substitutional N at the O site in low-density amorphous InGaZnO4 (ρ = 5.53 g/cm³) (O site originally coordinated by Ga (1.90 Å) and three In (2.25, 2.25 and 2.32 Å)) was studied in r2SCAN meta-GGA (remark: a learned potential made the glass; not checked against measurements, and a related check on crystals missed; one site in one model), where its transition level above valence band (+1/-1) equals 0.72 eV.
A Sb-on-N substitution (Sb_{N}) in β-Si3N4 (3-coordinate N site, mean N–Si bond length 1.74 Å, spin-only moments 0 μB (charge -2) and 1 μB (charge -3)) was studied in HISS (remark: it has rearranged away from the named sites; one charge is never the lowest (negative U); this method missed its lab check), where its transition level above valence band (-2/-3) equals 6.04 eV and its transition level below conduction band (-2/-3) equals 0.58 eV.
C at an interstitial site (C_{i}) in monoclinic HfO2 (space group P21/c, #14) (μ_tot(q = +4) = 0 μB, μ_tot(q = +3) = 1 μB, q = +3 in a metastable atomic configuration) was studied in r2SCAN meta-GGA (remark: one charge is never the lowest (negative U); this method missed its lab check), where its transition level above valence band (+4/+3) equals 3.70 eV and its transition level below conduction band (+4/+3) equals 0.88 eV.
Within r2SCAN+rVV10 + SOC, a vacancy of Ge in unsupported monolayer GeSe in the puckered phase (remark: an unsure charge correction; such values missed their lab check) is found to have a transition level above valence band (+2/0) of -0.51 eV, a transition level below conduction band (+2/0) of 2.07 eV, a transition level relative to the vacuum level (+2/0) of -5.48 eV, a transition level above valence band (0/-2) of 0.93 eV, a transition level below conduction band (0/-2) of 0.64 eV and a transition level relative to the vacuum level (0/-2) of -4.04 eV.
Within r2SCAN+rVV10 with HSE06 band edges, a Si-on-S substitution (Si_{S}) in 3R-MoS2 (site 3a, first coordination shell 3 × Mo, average site–Mo distance 2.40 Å) (remark: a lower state may be missing) is found to have a transition level above valence band (-1/-2) of 1.11 eV and a transition level below conduction band (-1/-2) of 0.32 eV.
P on O's site in rutile GeO2 (space group P42/mnm) was studied in G₀W₀@r2SCAN + r2SCAN relaxation energies (remark: the host's gap may be too narrow; not converged with the cell's size; not checked against measurements), where its transition level above valence band (0/-1) equals 3.78 eV.
The Sb-H pair (Sb_{Si}–H_{i}) in diamond cubic Si (space group Fd-3m, #227) (most stable geometry for each charge state) was studied in r2SCAN meta-GGA (remark: the pair may not be bound; one charge would lose its carrier to a band), where its transition level above valence band (+2/0) equals -0.16 eV, its pressure coefficient of the transition level's height above the valence band (+2/0) equals -24 meV/GPa and its pressure coefficient of the transition level's depth below the conduction band (+2/0) equals 7 meV/GPa.
Interstitial Pd in wurtzite AlN (space group P63mc) was studied in HSE06 hybrid DFT (remark: a lower state may be missing; less sure for a partly filled d or f shell; a charge may not be stable; the host's gap may be too narrow; this method missed its lab check), where its transition level above valence band (+3/+2) equals 0.23 eV, its transition level below conduction band (+3/+2) equals 5.37 eV, its transition level above valence band (0/-2) equals 5.48 eV and its transition level below conduction band (0/-2) equals 0.11 eV.
Within G₀W₀@r2SCAN + r2SCAN relaxation energies, a Ce-on-Ga substitution (Ce_{Ga}) in wurtzite GaN (space group P63mc, #186) (remark: less sure for a partly filled d or f shell; the host's gap may be too narrow; a doubtful quasiparticle; not converged with the cell's size; not checked against measurements) is found to have a transition level above valence band (+1/0) of 2.22 eV.
Within DD-RSH-CAM, B on Zr's site in HfZrO4 (space group Cmmm) (remark: this method missed its lab check) is found to have a transition level above valence band (+3/0) of 1.83 eV, a transition level below conduction band (+3/0) of 4.62 eV, a transition level above valence band (0/-1) of 1.90 eV and a transition level below conduction band (0/-1) of 4.56 eV.
A Ti-on-Al substitution (Ti_{Al}) in Al7GaN8 (space group Cm, #8) (ordered alloy, Wyckoff position 4b, coordinated by 4 N at an average distance of 1.89 Å) was studied in G₀W₀@r2SCAN + r2SCAN relaxation energies (remark: less sure for a partly filled d or f shell; the host's gap may be too narrow; not converged with the cell's size; not checked against measurements), where its transition level above valence band (+1/0) equals 4.00 eV.
Within DD-r2SCAN, the Ti-O pair (Ti_{Ga}–O_{i}) in monoclinic Ga2O3 (most stable geometry for each charge state) (remark: not checked against measurements) is found to have a transition level above valence band (+1/-1) of 3.13 eV, a pressure coefficient of the transition level's height above the valence band (+1/-1) of 13 meV/GPa and a pressure coefficient of the transition level's depth below the conduction band (+1/-1) of 32 meV/GPa.